[r²SCAN] GaAs (F-43m) with Pb on 6.25% of the Ga sites (1.4×10²¹ cm⁻³), periodic array of neutral dopants, at the undoped r2SCAN lattice (remark: not checked against measurements): calculated ΔE_g from dopant-induced strain only = -0.235 eV